First-principles data

With DD-RSH-CAM, we obtain for a substitutional Sn impurity at the Se site (Sn_Se) in S3SeZn4 (#215) (ordered phase of the alloy) a (4+/+) charge transition level above the VBM of 1.23 eV, a (4+/+) charge transition level below the CBM of 2.47 eV, a (+/0) charge transition level above the VBM of 1.89 eV, a (+/0) charge transition level below the CBM of 1.81 eV, a (0/−) charge transition level above the VBM of 2.55 eV and a (0/−) charge transition level below the CBM of 1.16 eV.
With G₀W₀@r2SCAN + r2SCAN relaxation energies, we obtain for a substitutional Si impurity at the O site (Si_O) in cubic O3Sc2 (remark: an unsure finite-size correction; the host's gap may be too narrow; not converged with the cell's size; not checked against measurements) a (6+/4+) charge transition level above the VBM of 2.71 eV.
With DFT-HSE06, we obtain for Ti-for-Se substitution in a freestanding monolayer of InSe (remark: the same atoms are lower as another defect; such values missed their lab check) a (+/0) charge transition level above the VBM of 0.90 eV, a (+/0) charge transition level below the CBM of 1.36 eV, a position of the +1/0 defect transition level relative to E_vac of -5.53 eV, a (0/−) charge transition level above the VBM of 2.30 eV, a (0/−) charge transition level below the CBM of -0.03 eV and a position of the 0/-1 defect transition level relative to E_vac of -4.13 eV.
With DD-RSH-CAM + a hydrogenic model with r2SCAN's band mass, we obtain for As on Sn's site in α-SnO (P4/nmm) (remark: an unsure finite-size correction; the host's gap may be too wide; this method missed its lab check) a (+/0) charge transition level above the VBM of 0.55 eV.
Calculations on Co on Zr's site in HfZrO4 (P-1) (an ordered alloy) with r2SCAN with HSE06 band edges (remark: less sure for a partly filled d or f shell; the host's gap may be too narrow; this method missed its lab check) yield a (+/0) charge transition level above the VBM of 0.88 eV, a (+/0) charge transition level below the CBM of 4.50 eV, a (0/−) charge transition level above the VBM of 1.33 eV, a (0/−) charge transition level below the CBM of 4.05 eV, a (−/2−) charge transition level above the VBM of 2.40 eV and a (−/2−) charge transition level below the CBM of 2.98 eV.
Calculations on the Mg-Si pair (Mg_Si–Si_N) in β-N4Si3 (N site with 3 Si ligands, mean bond length 1.73 Å, net spin moment 0 μB when the charge is +1 and 1 μB when it is 0) with HISS (remark: this method missed its lab check) yield a (+/0) charge transition level above the VBM of 3.47 eV and a (+/0) charge transition level below the CBM of 3.16 eV.
Calculations on an added Zn atom in a-SrTiO3 (averaged over the lowest-energy site in each cell) with r2SCAN+rVV10 on r2SCAN geometries (remark: not checked against measurements; a learned potential made the glass; a charge between them is left out, as it didn't stay on the guest) yield a (2+/0) charge transition level above the VBM of 3.04 eV.
Calculations on the F-vacancy pair (F_N–V_Ga) in hexagonal GaN (energetically preferred configuration in each charge state) with DFT-r2SCAN (remark: the spin is unsure; not checked against measurements) yield a (+/0) charge transition level above the VBM of 0.68 eV, a dε(+1/0)/dP, referenced to the VBM of -5 meV/GPa and a linear pressure coefficient of E_CBM − ε(+1/0) of 41 meV/GPa.
With r2SCAN with HSE06 band edges, we obtain for a substitutional Re impurity at the Al site (Re_Al) in Al3N4Y (#8) (atomically ordered alloy, substitution at the 2a Wyckoff site, 4 neighbouring N atoms, average site–N distance 1.96 Å) (remark: spin-orbit coupling matters here, and is left out; less sure for a partly filled d or f shell; a charge may not be stable; the host's gap may be too narrow) a (2+/+) charge transition level above the VBM of 2.21 eV, a (2+/+) charge transition level below the CBM of 1.50 eV, a (+/0) charge transition level above the VBM of 2.42 eV, a (+/0) charge transition level below the CBM of 1.29 eV, a (−/2−) charge transition level above the VBM of 3.52 eV and a (−/2−) charge transition level below the CBM of 0.19 eV.
Calculations on interstitial K (K_i) in galena (PbS) (#225) with r2SCAN+rVV10 with HSE06 band edges + a hydrogenic model with r2SCAN's band mass (remark: a lower state may be missing; spin-orbit coupling matters here, and is left out; this method missed its lab check) yield a (+/0) charge transition level above the VBM of 0.80 eV and a (+/0) charge transition level below the CBM of 0.00 eV.
With DD-RSH-CAM, we obtain for a substitutional Cd impurity at the Ga site (Cd_Ga) in cubic GaSb (remark: an unsure finite-size correction; spin-orbit coupling matters here, and is left out; may be too deep; this method missed its lab check) a (0/−) charge transition level above the VBM of 0.17 eV and a (0/−) charge transition level below the CBM of 0.85 eV.
Calculations on a substitutional F impurity at the Sb site (F_Sb) in AlGaSb2 (#115) (ordered phase of the alloy) with DD-RSH-CAM (remark: spin-orbit coupling matters here, and is left out; a charge may not be stable) yield a (2+/0) charge transition level above the VBM of 0.24 eV and a (2+/0) charge transition level below the CBM of 0.92 eV.
With DFT-HSE06, we obtain for the N-Zn pair (N_O–Zn_Al) in alpha-Al2O3 (energetically preferred configuration in each charge state) (remark: the pair may not be bound; its two charges lie on unlike sites or axes; not checked against measurements) a (−/2−) charge transition level above the VBM of 3.77 eV, a dε(-1/-2)/dP, referenced to the VBM of 15 meV/GPa and a linear pressure coefficient of E_CBM − ε(-1/-2) of 36 meV/GPa.
With DFT-HSE06, we obtain for potassium at the zinc position in indium gallium zinc oxide (R3m) (remark: the carriers may be the host's own; a charge may not be stable; the host's gap may be too narrow; not checked against measurements) a (+/0) charge transition level above the VBM of 0.42 eV and a (+/0) charge transition level below the CBM of 2.64 eV.
With G₀W₀@r2SCAN + r2SCAN relaxation energies, we obtain for a substitutional Rh impurity at the Y site (Rh_Y) in rhombohedral FOY (#166) (remark: less sure for a partly filled d or f shell; an unsure finite-size correction; the carriers may be the host's own; a charge may not be stable; the host's gap may be too narrow; not converged with the cell's size; not checked against measurements) a (3−/4−) charge transition level above the VBM of 6.57 eV.
Calculations on Si on O's site in rhombohedral LaAlO3 (R-3c) with G₀W₀@r2SCAN + r2SCAN relaxation energies (remark: r2SCAN misplaces the host's 4f levels; an unsure finite-size correction; the host's gap may be too narrow; not converged with the cell's size; not checked against measurements) yield a (6+/4+) charge transition level above the VBM of 2.77 eV.